DFT results

We ran vdW-DF2 on P substituting for Se in Hf2SnS5Se (P3m1) (1 in 4) (remark: doubtful: it includes the strain energy of another functional's geometry) and found that its substitutional energy is 2.03 eV.

When N substituting for O in Cl4Cs2O2Pu (C2/m) (with 25% nitrogen) is calculated with HLE17, the total spin magnetic moment of the cell is 4.999 Bohr magnetons and the maximum atom-resolved spin moment is 3.547 Bohr magnetons.

When the (001) surface of Na3ScF6 (P21/c) (12.2 Å film) is calculated with HSE, the theoretical band-gap energy is 8.20 eV.

When a (001)-oriented surface of Ni4S (P-42_1c) (10.0 Å thick film) is calculated with MS1, the theoretical band-gap energy is 0.00 eV.

We ran mBEEF on a (11-20)-oriented surface of CrKS2 (P-3m1) (7.2 Å thick film) and found that its net magnetic moment μ is 0.75 μB per atom.

We ran SevenNet-0 (machine-learned potential) on Lu substituting for Sc in IrRh6Sc (Fm-3m) (site fraction 1/4) and found that its substitutional energy is -0.16 eV.

We ran r²SCAN on GeLa2Rh3 (P6_3/mmc) and found that its E_f is -0.81 eV/atom.

When Sc3Pt4In (R-3m) is calculated with GGA-PBEsol, the density of states within about 0.4 eV of the Fermi energy is 0.514 states/eV per atom.